First-principles data

W₃SSe₅ in Cm was studied in rev-vdW-DF2, where its N(E) within ~0.2 eV of EF equals 0.411 states/eV per atom.
Within HSE06+D3(BJ), C₅H₆IN₃O₂ in P2₁2₁2₁ (at 1 GPa) (remark: doubtful) is found to have a hole eff. mass (directional harmonic avg.) of 5.957 m_e.
Within r2SCAN+D3(BJ), C₁₄H₁₄N₄O₆ in P-1 (at 0.5 GPa) is found to have a CBM effective mass of 4.00 m_e.
Ru₂Bi₃ScO₉ in C2/m (at 20 GPa) was studied in SCAN+rVV10, where its magnetization M equals 0.1 μ_B/atom.
Co₄Y₂Si₃P in P4mm (+2% uniaxial strain along [110]) was studied in DFT-r2SCAN, where its N(E) within ~0.2 eV of EF equals 0.484 states/eV per atom, its spin polarization ratio near the Fermi energy equals 30.10 %, its largest local magnetic moment (spin contribution) equals 0.702 μB, its total energy per atom referenced to zero strain equals 3.441 meV per atom and its tension-positive uniaxial stress equals 2.932 GPa.
Within PET-MAD-S 1.6 (machine-learned potential), Al₃Pd₄La₂Si in P-4m2 (+2.4% biaxial strain in the (100) plane, other dimensions held) is found to have a total energy per atom referenced to zero strain of 14.73 meV per atom and an average in-plane stress (tensile positive) of 4.837 GPa.
Ir2Rh4Al3Cd3 in Pmmm was studied in TASK, where its N(E) within ~0.4 eV of EF equals 0.323 states/eV per atom.
Within DFT-r2SCAN, LiBSe₂ in I-42d (-1% uniaxial strain along [001]) is found to have a cell volume per atom of 18 A^3/atom.